| formula | space group | system | method | calculated E_gap [eV] | measured |
|---|---|---|---|---|---|
| orthorhombic InGaAsSb | #25 | -3% uniaxial deformation along [100] | DFT-HSE06 | 0.00 | - |
| orthorhombic Hf3C | #71 | - | DFT-r2SCAN | 0.00 | - |
| KRb3Tl4S4 | P3m1 | - | DFT (LDA) | 1.47 | - |
| zincblende CdSe | #216 | - | mBJ | 1.91 | band gap 1.7 eV (sphalerite, 300 K, direct) |
| monoclinic Sn2O3 | #12 | under biaxial strain of -1% in the (001) plane | r2SCAN+D3(BJ) | 1.52 | - |
| rhombohedral CsCO3 | #167 | - | DFT-PBEsol | 0.00 | - |
| rhombohedral Hg2Zn3S4Se | #160 | - | DFT-HSE06 | 0.66 | - |
| rhombohedral ZnSnCl6 | #148 | - | DFT-HSE06 | 3.14 | - |